When a defect pair of F at the O position and N at the O position in bixbyite diindium trioxide (charge +1, spin 1/2, about C1 symmetry, nucleus: In with 5 O at 2.13 to 2.26 Å and 1 N at 2.20 Å, 2.2 Å from the atom with the most spin) is calculated with r²SCAN on HSE06 geometries, the ¹¹⁵In nuclear quadrupole coupling constant is -83.8 MHz and the spin density integrated over the atom's Voronoi cell is -0.007 electrons.

We ran DD-PBE0 on HSE06 geometries on a defect pair of Al at the Ga position and a Ga monovacancy in indium gallium zinc oxide in P2/m, #10 (Ga and Zn ordered in rows, charge -2, spin 1/2, about Cs symmetry, nucleus: In with 6 O at 2.15 to 2.23 Å, 4.4 Å from the atom with the most spin, mean of 2 alike) and found that its ¹¹⁵In nuclear quadrupole coupling constant is 159 MHz and its spin density integrated over the atom's Voronoi cell is 0.000 electrons.